We ran PBEsol on Mn at the Σ9 symmetric tilt GB in fcc Cu with boundary plane (221) and tilt axis [1-10] (1.3 solute atoms per nm²) (remark: the same calculation in r2SCAN missed its lab check) and found that its segregation energy at the most favorable segregation site, referenced to the lowest-energy bulk Cu site (negative means segregation is favorable) is -0.04 eV.